Calculated properties

O vacancy near the a-Al<sub>2</sub>O<sub>3</sub>/ZnO(11-20) interface, 3-coordinated site (all Al) in amorphous Al<sub>2</sub>O<sub>3</sub>, 2.3 Å away from interface 2 | r2SCAN meta-GGA (remark: one site in one model; a nearby site is lower; a lower state of another sort isn't counted; not converged with the cell's size; a lower structure may be missing; the same calculation in HSE06 missed its lab check) | effective correlation energy U (charge +1): 1.00 eV
cleavage of the Si–N bond of the silicon nitride cluster model Si(NH<sub>2</sub>)<sub>3</sub>-NH<sub>2</sub> by HF in aqueous solution, extra explicit waters: 6, etchant: 1 M, mechanism: associative | r2SCAN-D4/SMD//B3LYP-D4 (remark: this method missed its lab check; the change with temperature is unreliable; ωB97M-V's Si-N barriers are far below those from measured etch rates) | log10 of the Eyring rate per bond in s⁻¹ (80 °C, 1 mol/L of etchant): 9.0
amorphous indium gallium zinc oxide with an atomic ratio of In:Ga:Zn = 1:4:1, O atom (bonded to 2 In and 1 Ga; to 2 In and 2 Ga without the defect; 2.94 Å from the defect) at an O vacancy holding one H (charge +1; as H on metal; the missing O was bonded to 1 In, 2 Ga and 1 Zn; nearest metals Ga at 1.8 Å, In at 2.3 Å, Ga at 2.8 Å, Zn at 2.9 Å and Zn at 3.2 Å) | HSE06 on r2SCAN geometries (remark: such values missed their lab check; a learned potential made the glass) | quadrupole coupling C_Q of ¹⁷O: -3.61 MHz
gas-phase dissociative ionization e⁻ + MoCpCl(CO) → MoCp(CO) + Cl⁺ + 2 e⁻ | CCSD(T)//ωB97X-D3(BJ) (remark: not checked against measurements; some of this molecule's thresholds have a large triples correction; a ground state's spin is unsure) | thermochemical threshold energy at 0 K: 17.36 eV
the gas-phase ligand exchange IrCl3 + AlH(CH3)2 → IrHCl2 + Al(CH3)2Cl | PBE0-D3(BJ)//ωB97X-D3(BJ) (remark: not checked against measurements; strong spin-orbit coupling is left out) | reaction enthalpy at 298 K: -193.9 kJ/mol
Rh(100) with one Rh atom 3.7 Å below the surface replaced by Pd | RPBE on rescaled rev-vdW-DF2 geometries (remark: the same calculation in rev-vdW-DF2 missed its lab check on pure metals) | substitution energy (Pd taken from solid Pd, Rh returned to solid Rh): 0.28 eV
I:CdSe in the wurtzite (P6₃mc) phase at [I] = 1.1×10²¹ cm⁻³ (6.25% of the Se sites), without spin-orbit coupling, r2SCAN+rVV10 cell size and shape kept as before doping, periodically spaced neutral dopants | r2SCAN meta-GGA (remark: the same calculation in HSE06 missed its lab check) | calculated change in the band gap on doping (between the host-like band edges): -0.010 eV
CF<sub>4</sub> adsorbed on monolayer WS<sub>2</sub> (freestanding), intact molecule, surface coverage 0.72 nm^-2 | RPBE-D3//r2SCAN+rVV10 (remark: not checked against measurements) | adsorption energy (negative if bound): -0.13 eV
2-atom gold cluster supported on monolayer SnS<sub>2</sub> in the 1T phase, most stable structure located, not reacted with the substrate | DFT (PBEsol) (remark: the same calculation in r2SCAN+rVV10 missed its lab check; rests on an intact structure that is metastable against reacting with the surface) | binding energy per atom against isolated adatoms (positive if bound): 0.25 eV | energy to detach one atom as an isolated adatom: 0.50 eV
H-covered diamond (111) surface, neutral S atom on C's site, 0.88 nm² slab cell | RPBE//r2SCAN+rVV10 (remark: r2SCAN+rVV10 missed its lab check; a carrier lies partly on the slab's underside; its electronic state is in doubt) | segregation energy from the eighth atomic layer to the top atomic layer (negative if favourable): -5.63 eV | segregation energy from the eighth atomic layer to the fourth atomic layer (negative if favourable): -0.38 eV | segregation energy from the eighth atomic layer to the top atomic layer, with that site's H gone to the gas as ½ H2 (negative if favourable): -6.12 eV
threefold-coordinated In atom (two As neighbors, one O neighbor, one dangling bond) near the Al<sub>2</sub>O<sub>3</sub>/In-terminated InAs(001) interface, 0.7 Å into the InAs from interface 2, the lower cation-terminated (001) face of InAs against Al2O3, total charge 0, reaction: In• + H2O → In-OH + H | r2SCAN meta-GGA (remark: one path at one site in one model; the released atom ends up bonded, not free; the products have a lower arrangement; only H's modes are counted, with one too many at the saddle; not checked against measurements) | zero-point correction to the forward barrier (with hydrogen): -0.198 eV | zero-point correction to the forward barrier (with deuterium): -0.140 eV | zero-point correction to the reverse barrier (with hydrogen): -0.028 eV | zero-point correction to the reverse barrier (with deuterium): -0.020 eV | zero-point correction to the reaction energy (with hydrogen): -0.170 eV | zero-point correction to the reaction energy (with deuterium): -0.120 eV
amorphous ternary oxide containing indium and gallium in a mole ratio of 1 to 1, In atom (with a share of the trapped electrons; neighbours O at 2.10, 2.11 and 2.13 Å; nearest metal In at 2.76 Å; 1.49 Å from the defect) at an O vacancy with one H 3.4 Å away (charge -1; as H on metal; the missing O was bonded to 3 In and 1 Ga; the metals nearest to the vacant site are In at 1.5 Å, In at 2.0 Å, Ga at 2.2 Å, In at 3.3 Å and Ga at 3.6 Å) | HSE06 ΔSCF on r2SCAN geometries (remark: not checked against measurements; a learned potential made the glass; metals trap two of the electrons, and in HSE06 such forms are almost never as stable as charge +1; without the cell's charged background, about 0.2 eV higher per unit of positive charge) | core-level In 3d binding-energy shift (relative to its element's mean in the defect-free film): -0.26 eV
hydroxylated α-cristobalite SiO<sub>2</sub>(101) (single silanols, 4.9 OH/nm²), band of the O-H stretch of hydrogen-bonded OH bonded to Si (the lower in wavenumber of 2 such; one mode per cell) at the reacting site after the step Hf-O-H* + InMe3 → Hf-O-InMe2* + CH4 (earlier: HfCl4 binds at O-H and loses Cl as HCl, then H2O replaces the grafted group's Cl with OH, releasing HCl (three times)), lateral cell size 1.6 nm² | rev-vdW-DF2 (remark: not checked against measurements; the product may have lower forms) | infrared intensity (per cell, field normal to the surface): 410 km/mol
an extra La atom in amorphous MgSiO3, charge +3, mean over cells' lowest sites | r2SCAN meta-GGA (remark: this method missed its lab check; a learned potential made the glass) | distance from La to its nearest atom: 2.34 Å
amorphous Al<sub>2</sub>O<sub>3</sub> (bare surface), etch step *OH + *OH → *O + H2O(g) (H2O forming from OH and a neighbouring OH; once the site has reacted with 2 HCl), pre-reaction O–H 0.97 Å, O–Al 1.85/1.88/2.40 Å at the reacting O, 0.97 Å bond cleaved, 1.11 nm² in-plane cell | RPBE//r2SCAN+rVV10 (remark: not checked against measurements; one patch of a glass that a learned potential made; the initial surface may have a lower form) | activation barrier: 1.25 eV | reverse barrier (from the adsorbed products): 0.07 eV
m-zirconium oxide, C substitutional on O complexed with a Nb substitutional on Zr, charge 0, spin 1/2, on the O site with 4 Zr at a mean 2.21 Å, about C1 symmetry, nucleus: Nb with 6 O at 1.94 to 2.33 Å and 1 C at 2.01 Å, part of the defect, 2.01 Å from the atom with the most spin | PBEsol on HSE06 geometries (remark: transition-metal guests' couplings missed their lab check; this charge is never the stable one) | isotropic ⁹³Nb hyperfine coupling a: -28.5 MHz | axial ⁹³Nb hyperfine coupling b (A∥ = a + 2b): 5.46 MHz
splitting of surface-bound Si<sub>2</sub>Cl<sub>6</sub> into adsorbed SiCl<sub>2</sub>SiCl<sub>3</sub> and one chlorine adatom on the silicon-terminated (10-12) face of TaSi<sub>2</sub> precovered with 15.7 fluorine atoms per square nanometer, simulation cell of 1.53 nm² in the surface plane | rev-vdW-DF2 (remark: this method missed its lab check on clean surfaces' barriers; the layer has a lower arrangement that the search missed; the barrier may be far too high, as the path may not begin at the reactant's lowest pose; the surface itself rearranges; counts from the reactant's rearranged layer; the top may be too high, as its layer is in a higher form than the reactant's; the search may have missed a lower arrangement of the layer; may include a further rebuilding of the surface; no saddle was found on the path) | energy of the proposed path's top relative to the gas-phase reactant: 1.98 eV | energy of the proposed path's top less that on the clean surface, both relative to the gas: 2.19 eV
hydroxylated wurtzite ZnO(10-10), with 3.0 terminal OH, 3.0 bridging OH and 3.0 H2O per nm², etch step *Zn + *OH + HF(g) + HF(g) → *Zn-F + HF(g) + H2O(g) (HF turning OH into H2O, with a second HF as the proton's relay), 1.34 nm² cell | HSE06-D3(BJ)//r2SCAN+rVV10 (remark: not checked against measurements; a barrierless path may exist; a higher saddle may lie on the way; the saddle covers only a later part of the step; the saddle covers only part of the step) | reverse barrier (from the adsorbed products): 0.27 eV
WBr(ad) → W(ad) + Br(ad) on the Si-terminated tetragonal WSi<sub>2</sub>(112) slab pre-dosed with 14.5 Si per nm², simulation cell of 1.24 nm² in the surface plane | harmonic transition-state theory on rev-vdW-DF2 (remark: this method missed its lab check on clean surfaces' barriers; the surface itself rearranges; the layer rearranges into a lower form than its reference; the barrier may be too high, as the path starts above the reactants' lowest state; the search may have missed a lower arrangement of the layer) | log10 of the forward rate constant in s⁻¹ (200 °C): 4.4 | log10 of the forward rate constant in s⁻¹ (300 °C): 5.8 | log10 of the forward rate constant in s⁻¹ (400 °C): 6.7
cubic yttrium(III) oxide, N substitutional on O complexed with a N substitutional on O, charge +3, spin 1/2, about C1 symmetry, nucleus: Y with 4 O at 2.15 to 2.19 Å and 2 N at 2.42 Å, 2.42 Å from the atom with the most spin | r2SCAN on HSE06 geometries | net spin on the atom (in its Voronoi cell): 0.046 electrons
hexagonal Zr (zirconium) in P6<sub>3</sub>/mmc, #194, B interstitial, lowest-energy site, B coordinated by 6 Zr, B from B<sub>2</sub>H<sub>6</sub> with H<sub>2</sub> released | r2SCAN+rVV10 on rescaled r2SCAN geometries (remark: the same calculation in r2SCAN missed its lab check on heats of solution) | solution energy (without zero-point energy): -0.57 eV | solution energy (with zero-point energy from r2SCAN): -0.92 eV
second activated complex formed as water breaks the Si–Ge bond of SiH<sub>3</sub>-GeH<sub>3</sub> (a cluster mimicking SiGe) with the help of H<sub>3</sub>PO<sub>4</sub> in an aqueous medium, 3 further explicit waters, etchant at 1 mol/L, direct path with no adduct; at this point: 2 H transfers | ωB97M-V/SMD//B3LYP-D4 | intrinsic atomic orbital charge on the central Si: 1.01 e | intrinsic atomic orbital charge on the leaving Ge: -0.16 e
Mg in place of one Si atom 5.3 Å below the Si-terminated ZrSi2(021) surface, axes c < a < b | r2SCAN+rVV10 on rescaled rev-vdW-DF2 geometries (remark: the same calculation in rev-vdW-DF2 missed its lab check on pure metals) | substitution energy (Mg taken from solid Mg, Si returned to solid Si): 1.28 eV
Ti(CH<sub>3</sub>NCH<sub>2</sub>)(N(CH<sub>3</sub>)<sub>2</sub>) adsorbed at the Si/Ti-terminated (0001) face of Ti<sub>5</sub>Si<sub>3</sub> | rev-vdW-DF2 (remark: this method missed its lab check; the program warned about an electronic state) | formation energy (against Ti(s), CH4(g), NH3(g) and H2(g)): 0.12 eV
cubic Si (elemental silicon) in Fd-3m, #227, Be substituting for Si at the interstitial-type Frank partial, Burgers vector 1/3⟨111⟩, line along ⟨110⟩, fault plane (111), core structure: 5/7 ring, with every atom fourfold, one defect per 15.4 Å of line | r2SCAN meta-GGA | distance from Be to its nearest atom (at the core, charge 0): 2.28 Å | Löwdin charge of Be (at the core, charge 0): 1.29 e | distance of its best site from the core's centre (charge 0): 2.3 Å | excess Voronoi volume of its best site in the clean core (charge 0): 5.0 %
Ge(100)-(2×1), with one H on each dimer atom, etch step (*Ge)Ge(OH)3 + H2O(g) + NH3(g) → *GeH + Ge(OH)4(g) + NH3(g) (H2O breaking the last Ge-Ge back bond, with NH3 as the proton's relay; once the site has reacted with 2 H2O), 1.28 nm² cell | RPBE//r2SCAN+rVV10 (remark: not checked against measurements; may include the relief of strain in an etched pit) | reaction energy (from the separated reactants to the separated products): -0.37 eV | reaction energy (from the separated reactants to the adsorbed products, before desorption): -0.09 eV | desorption energy of both gaseous products: -0.28 eV
[Ce(H<sub>3</sub>SiO<sub>4</sub>)(H<sub>2</sub>O)<sub>7</sub>]³⁺(aq) ⇌ [Ce(H<sub>3</sub>SiO<sub>4</sub>)(OH)(H<sub>2</sub>O)<sub>6</sub>]²⁺(aq) + H⁺(aq), ligand, in any protonation state: silicate | r2SCAN-D4/SMD//B3LYP-D4 with 12 explicit outer waters (remark: the same calculation in ωB97M-V/SMD missed its lab check; the method's mean absolute error on like measurements is 2.6 log units) | pKa at 25 °C: -1.8
N,N-dimethyltrimethylsilylamine on a bare GaP(110) slab, intact molecule, surface coverage 0.80 nm^-2 | RPBE-D3//r2SCAN+rVV10 (remark: the same calculation in r2SCAN+rVV10 missed its lab check) | adsorption energy (negative if bound): -0.83 eV
adsorbed Au monomer on compressively strained Ta(110) (3%, biaxial) | RPBE (remark: the same calculation in r2SCAN+rVV10 missed its lab check on metal adatoms) | adsorption energy from the free atom (negative if bound): -3.707 eV
cubic boron nitride, Fe substitutional on B, charge -1, spin 2, about D2d symmetry, nucleus: B with 4 N at 1.50 to 1.59 Å, 2.6 Å from the atom with the most spin, mean of 8 alike | HSE06 hybrid DFT (remark: in a test radical the isotropic part was over 25% off the all-electron value) | principal ¹¹B hyperfine value (smallest in size): -0.38 MHz | principal ¹¹B hyperfine value (middle in size): -0.60 MHz | principal ¹¹B hyperfine value (largest in size): 3.32 MHz | core-polarization part of the isotropic ¹¹B hyperfine coupling: 0.03 MHz
zinc-blende GaAs in F-43m, O on As's site next to Si on As's site, charge -1, spin 1/2, about C1 symmetry, nucleus: Ga with 4 As at 2.45 to 2.46 Å, 4.05 Å from the atom with the most spin, the higher in isotropic coupling's size of 2 such | r2SCAN on HSE06 geometries (remark: this charge is never the stable one; the isotropic part lacks core polarization; in a test radical the isotropic part was over 25% off the all-electron value) | isotropic ⁶⁹Ga hyperfine coupling a: 145 MHz | axial ⁶⁹Ga hyperfine coupling b (A∥ = a + 2b): 6.30 MHz
the transition state of the gas-phase ligand exchange SiH2I2 + SiCl4 → SiHClI2 + SiHCl3, singlet path | ωB97X-D3(BJ) | Si-H distance (breaking bond): 1.71 Å | Si-H Mayer bond order (breaking bond): 0.39 | Si-Cl distance (breaking bond): 2.28 Å | Si-Cl Mayer bond order (breaking bond): 0.68 | Si-Cl distance (forming bond): 2.23 Å | Si-Cl Mayer bond order (forming bond): 0.74